Calculated properties

Q: What does r²SCAN give for Y5Ga4 [Pnma]?
A: The formation energy from the elements is -0.69 eV atom⁻¹.

Task: estimate the r²SCAN result for a (001)-oriented surface of ThTe4 [P4/nbm].
Answer: γ_surf 0.04 J m⁻²

Task: estimate the G0W0@r²SCAN (with r²SCAN's spin-orbit coupling added) result for Sr4MgSiTe2Se [P63/mmc].
Answer: calculated E_g^dir (G0W0+SOC) 2.11 eV and calculated E_g,dir − E_g (G0W0+SOC) 0.70 eV

Task: estimate the GW (G0W0@HSE06) result for ScInSe2 [P63/mmc] (start: HSE06).
Answer: calculated band-gap energy 0.90 eV

Task: estimate the r²SCAN result for Ba2ZrTeO6 [R3m].
Answer: total magnetic moment per atom 0.00 μ_B/atom

Q: What does HSE06 give for AcP [P63/mmc]?
A: The V/N is 31.6 A^3/atom.

Q: What does r²SCAN give for PdBi3 [C2/c]?
A: The V/N is 27.7 A^3/atom.

Task: estimate the r²SCAN+rVV10 result for Li5Cu3Te4 [P-43m].
Answer: V/N 19.1 A^3/atom

Task: estimate the r²SCAN result for Co3Pd [R-3m].
Answer: bulk modulus B 198 GPa

Q: What does r²SCAN+rVV10 give for Sc6Sb5Se [C2/m]?
A: The V/N is 24.3 A^3/atom.

Task: estimate the r²SCAN result for a (100)-oriented surface of AcRhSi3 [I4mm].
Answer: γ_surf 1.14 J m⁻²

Q: What does r²SCAN give for a (102)-oriented surface of Mg2ZnP2 [I-42d]?
A: The γ_surf is 0.77 J m⁻².

Q: What does r²SCAN give for Ba3PtZrSe3S3 [Cc]?
A: The V/N is 28.4 A^3/atom.

Task: estimate the r²SCAN+U result for Ba15Cu8PdW8O48 [Pmm2].
Answer: mass density 7.48 g/cm³ and energy above the lowest-energy combination of other phases 38 meV/atom

Q: What does r²SCAN give for Ti4Co7Ge4 [Fd-3m]?
A: The bulk modulus B is 185 GPa.

Q: What does HSE06 give for LaHfSiB3O10 [Pc]?
A: The calculated band-gap energy is 6.42 eV.

Q: What does r²SCAN give for Sc3InO6 [R3]?
A: The formation energy from the elements is -3.31 eV atom⁻¹.

Q: What does HSE06+MBD-FI give for GeS2 [P-3c1] (scheme: MBD-FI, parts: layers)?
A: The exfoliation energy E_exf from HSE06 with the MBD-FI dispersion correction is 9.3 meV Å⁻².

Task: estimate the r²SCAN result for the (100) surface of BaSr3Ge2 [P21/m] (remark: on (100), with the saddle 0.14 eV below the gas).
Answer: energy barrier for dissociating gaseous NH3 on the surface (r²SCAN) 0.00 eV

Task: estimate the r²SCAN result for Mg2Co2SnGe [P4/nmm].
Answer: largest local moment 1.01 μ_B, saturation magnetic polarisation J_s 0.00 T, unsigned degree of spin polarisation at E_F 0.00 % and min(E_non-FM) − E_FM -23 meV per magnetic atom

Task: estimate the r²SCANh result for TlNdSe2 [R-3m].
Answer: mass density 6.78 g/cm³

Q: What does r²SCAN give for Fe3CuAl4 [P4/mmm]?
A: The V/N is 12.7 A^3/atom.

Q: What does r²SCAN give for Sc2HfC2 [P-3m1]?
A: The V/N is 15.7 A^3/atom.

Task: estimate the r²SCAN result for KZr3P2S2 [R-3m].
Answer: V/N 20.6 A^3/atom